DFT results

Task: estimate the LAK on r2SCAN geometries result for a Ga atom (bonded to 5 O and 1 H; to 5 O without the defect; 1.90 Å from the defect) at an O vacancy holding one H (charge -1; as H on metal; the missing O was bonded to 1 In, 1 Ga and 1 Zn; nearest metals In at 1.6 Å, Ga at 1.7 Å, Zn at 2.5 Å, Zn at 2.7 Å and Ga at 3.7 Å) in amorphous InGaZnO4 (a-InGaZnO4) (remark: such values missed their lab check; a learned potential made the glass; metals trap two of the electrons, and in HSE06 such forms are almost never as stable as charge +1).
Answer: quadrupole interaction constant C_Q of the ⁷¹Ga nucleus -11.9 MHz